DFT results

an extra W atom in fluorosilicate glass (SiOF) with 7% F, charge 0, mean over cells by PBEsol on r2SCAN geometries (remark: not checked against measurements; the glass is a bond-switching model; a lower path may be missing; an electronic state is unsure) → effective migration barrier over 10 Å, measured from the lowest site 2.84 eV
added Ge atom in a-Si:H (H content 10 at.%), charge 0, mean over cells by DFT-r2SCAN (remark: not checked against measurements; a learned potential made the glass; a saddle is unconfirmed; an electronic state is unsure; may be too low, as a lower state was found) → effective migration barrier over 10 Å, measured from the lowest site 2.48 eV
an extra Co atom in amorphous SiOₓ with x = 1.5, charge +1, mean over cells by PBEsol on r2SCAN geometries (remark: not checked against measurements; the glass is a bond-switching model) → effective migration barrier over 10 Å, measured from the lowest site 1.81 eV
interstitial Ga atom in a-SiO2 with an OH:Si ratio of 1:6, charge +1, mean over cells by HSE06 on r2SCAN geometries (remark: not checked against measurements; the glass is a bond-switching model; a lower path may be missing) → effective migration barrier over 10 Å, measured from the lowest site 1.14 eV
interstitial Cr atom in amorphous hydrogenated silicon carbonitride, a-SiCN:H, containing 39 at.% H, charge 0, mean over cells by DFT-r2SCAN (remark: not checked against measurements; the glass is a bond-switching model; a lower path may be missing; a saddle is unconfirmed) → effective migration barrier over 10 Å, measured from the lowest site 2.57 eV
an extra Co atom in silicon-rich hydrogenated amorphous silicon nitride (SiN:H) with 13% H, charge +1, mean over cells by HSE06 on r2SCAN geometries (remark: not checked against measurements; the glass is a bond-switching model; an electronic state is unsure) → effective migration barrier over 10 Å, measured from the lowest site 2.11 eV
an extra Co atom in amorphous La2Hf2O7, charge 0, mean over cells by r2SCAN+rVV10 on r2SCAN geometries (remark: not checked against measurements; a learned potential made the glass) → effective migration barrier over 10 Å, measured from the lowest site 1.39 eV
Ti atom inserted into amorphous HfSiO4, charge +3, mean over cells by DFT-r2SCAN (remark: not checked against measurements; a learned potential made the glass) → effective migration barrier over 10 Å, measured from the lowest site 2.36 eV
interstitial Zr in a-SiN:H with 20 at.% H, charge 0, mean over cells by r2SCAN+rVV10 on r2SCAN geometries (remark: not checked against measurements; the glass is a bond-switching model; a lower path may be missing; a saddle is unconfirmed; the guest binds to a flaw of the glass in some cells) → effective migration barrier over 10 Å, measured from the lowest site 5.19 eV
an extra Ga atom in amorphous SiBCN with 8% H, charge +1, mean over cells by HSE06 on r2SCAN geometries (remark: not checked against measurements; the glass is a bond-switching model; the guest binds to a flaw of the glass in some cells) → effective migration barrier over 10 Å, measured from the lowest site 1.87 eV
one Ni interstitial in porous carbon-doped oxide (SiCOH) with a methyl-to-Si ratio of 2/3, charge 0, mean over cells by r2SCAN+rVV10 on r2SCAN geometries (remark: not checked against measurements; the glass is a bond-switching model; a saddle is unconfirmed) → effective migration barrier over 10 Å, measured from the lowest site 1.50 eV
interstitial La atom in a-SiOₓ (x = 1.75), charge +1, mean over cells by PBEsol on r2SCAN geometries (remark: not checked against measurements; the glass is a bond-switching model; a lower path may be missing) → effective migration barrier over 10 Å, measured from the lowest site 2.71 eV
Na atom inserted into amorphous Y2O3, charge +1, mean over cells by r2SCAN+rVV10 on r2SCAN geometries (remark: not checked against measurements; a learned potential made the glass; a lower path may be missing) → effective migration barrier over 10 Å, measured from the lowest site 3.20 eV
extra Ag atom in borosilicate glass with four B to 15 Si, charge 0, mean over cells by HSE06 on r2SCAN geometries (remark: not checked against measurements; the glass is a bond-switching model) → effective migration barrier over 10 Å, measured from the lowest site 0.57 eV
an extra Co atom in densified amorphous SiO2, charge +1, mean over cells by r2SCAN+rVV10 on r2SCAN geometries (remark: not checked against measurements; the glass is a bond-switching model) → effective migration barrier over 10 Å, measured from the lowest site 0.72 eV
Ru atom inserted into amorphous ZrSiO4, charge 0, mean over cells by HSE06 on r2SCAN geometries (remark: not checked against measurements; a learned potential made the glass; an electronic state is unsure) → effective migration barrier over 10 Å, measured from the lowest site 1.97 eV
Zn atom inserted into amorphous MgSiO3, charge +2, mean over cells by DFT-r2SCAN (remark: not checked against measurements; a learned potential made the glass; a lower path may be missing) → effective migration barrier over 10 Å, measured from the lowest site 2.65 eV
Au atom inserted into amorphous HfO2, charge +1, mean over cells by DD-PBE0 on r2SCAN geometries (remark: not checked against measurements; a learned potential made the glass; may be too low, as a lower state was found; a lower path may be missing) → effective migration barrier over 10 Å, measured from the lowest site 3.06 eV
Rh atom inserted into amorphous SrTiO3, charge 0, mean over cells by HSE06 on r2SCAN geometries (remark: not checked against measurements; a learned potential made the glass) → effective migration barrier over 10 Å, measured from the lowest site 1.44 eV
Ti atom inserted into amorphous In2O3, charge +4, mean over cells by PBEsol on r2SCAN geometries (remark: not checked against measurements; a learned potential made the glass; may be too low, as a lower state was found; a lower path may be missing) → effective migration barrier over 10 Å, measured from the lowest site 2.71 eV
an extra Ti atom in amorphous Si3N4, charge 0, mean over cells by HSE06 on r2SCAN geometries (remark: not checked against measurements; a learned potential made the glass; the guest binds to a flaw of the glass in some cells; a lower path may be missing; charge or spin leaves the guest in some cells) → effective migration barrier over 10 Å, measured from the lowest site 4.12 eV
interstitial Ni atom in a-SiC:H with 42% H, charge 0, mean over cells by r2SCAN+rVV10 on r2SCAN geometries (remark: not checked against measurements; the glass is a bond-switching model) → effective migration barrier over 10 Å, measured from the lowest site 1.94 eV
Co atom inserted into amorphous GeO2, charge 0, mean over cells by PBEsol on r2SCAN geometries (remark: not checked against measurements; a learned potential made the glass; charge or spin leaves the guest in some cells) → effective migration barrier over 10 Å, measured from the lowest site 2.23 eV
Co atom inserted into amorphous Hf2Si2O5N2, charge +2, mean over cells by PBEsol on r2SCAN geometries (remark: not checked against measurements; a learned potential made the glass) → effective migration barrier over 10 Å, measured from the lowest site 2.35 eV
Ir atom inserted into amorphous AlN, charge 0, mean over cells by r2SCAN+rVV10 on r2SCAN geometries (remark: not checked against measurements; a learned potential made the glass; a lower path may be missing) → effective migration barrier over 10 Å, measured from the lowest site 3.79 eV
one Ir interstitial in porous carbon-doped oxide (SiCOH) with a methyl-to-Si ratio of 2/3, charge 0, mean over cells by HSE06 on r2SCAN geometries (remark: not checked against measurements; the glass is a bond-switching model; a saddle is unconfirmed) → effective migration barrier over 10 Å, measured from the lowest site 2.01 eV
Mo atom inserted into amorphous Hf2Si2O5N2, charge +2, mean over cells by DD-PBE0 on r2SCAN geometries (remark: not checked against measurements; a learned potential made the glass) → effective migration barrier over 10 Å, measured from the lowest site 3.55 eV
a-C:H (36% H) containing one added Co atom, charge 0, mean over cells by DD-PBE0 on r2SCAN geometries (remark: not checked against measurements; the glass is a bond-switching model; charge or spin leaves the guest in some cells; the glass settles at the lowest site, which raises the barrier; a lower path may be missing) → effective migration barrier over 10 Å, measured from the lowest site 2.59 eV
Pd atom inserted into amorphous HfO2, charge 0, mean over cells by DFT-r2SCAN (remark: not checked against measurements; a learned potential made the glass; may be too low, as a lower state was found) → effective migration barrier over 10 Å, measured from the lowest site 2.43 eV
interstitial Co atom in amorphous SiOC with 9% C and no H, charge +1, mean over cells by PBEsol on r2SCAN geometries (remark: not checked against measurements; the glass is a bond-switching model) → effective migration barrier over 10 Å, measured from the lowest site 1.14 eV
interstitial Mo atom in a-SiOₓ (x = 1.5), charge 0, mean over cells by DD-PBE0 on r2SCAN geometries (remark: not checked against measurements; the glass is a bond-switching model; an electronic state is unsure) → effective migration barrier over 10 Å, measured from the lowest site 3.70 eV
an extra Zn atom in amorphous HfO2, charge +2, mean over cells by DFT-r2SCAN (remark: not checked against measurements; a learned potential made the glass) → effective migration barrier over 10 Å, measured from the lowest site 2.57 eV